CH$_7$F$_5$N$_6$O$_2$S [P$\bar{1}$, no. 2], under an applied pressure of 3 GPa | rVV10 (remark: doubtful) | direction-averaged hole mass m$_h$ (harmonic mean) 8.177 m0
Hf$_2$Al$_2$O$_7$ [C2/m, no. 12] | BLYP | direction-averaged hole mass m$_h$ (harmonic mean) 1.704 m0
Mg5Hg2Se7 [R3m] | GGA-PBEsol | direction-averaged hole mass m$_h$ (harmonic mean) 0.212 m0
YGaO3 [Pm-3m] | LDA (VWN) | direction-averaged hole mass m$_h$ (harmonic mean) 0.877 m0
ZnHg2S2Se [C2] | r²SCAN+rVV10 | direction-averaged hole mass m$_h$ (harmonic mean) 0.778 m0
BaSi$_7$P$_{10}$ [P1, no. 1] | SCAN | direction-averaged hole mass m$_h$ (harmonic mean) 1.233 m0
SnRb$_2$Br$_2$I$_2$ [I4/mmm, no. 139], lattice fixed to that of Rb$_2$GeBr$_2$I$_2$ | LAK | direction-averaged hole mass m$_h$ (harmonic mean) 0.114 m0
Li$_3$La$_3$Sb$_4$ [I$\bar{4}$3d, no. 220] | r²SCAN | direction-averaged hole mass m$_h$ (harmonic mean) 0.422 m0
B3N2P [Fmm2] | vdW-DF (remark: doubtful) | direction-averaged hole mass m$_h$ (harmonic mean) 0.477 m0
SbSe$_2$ [C2/m, no. 12], (001)-plane biaxial strain: +2% | DFT-LDA | direction-averaged hole mass m$_h$ (harmonic mean) 0.195 m0
Zn$_2$BeMgTe$_4$ [P3m1, no. 156] | GGA-PBEsol | direction-averaged hole mass m$_h$ (harmonic mean) 0.319 m0 | shear modulus (VRH average) 20.80 GPa | VRH Young's modulus 54.46 GPa | stiffness matrix element C11 76.77 GPa | stiffness matrix element C12 33.52 GPa
YInAl2N4 [C2/m] | SCAN+rVV10 (remark: doubtful) | direction-averaged hole mass m$_h$ (harmonic mean) 0.988 m0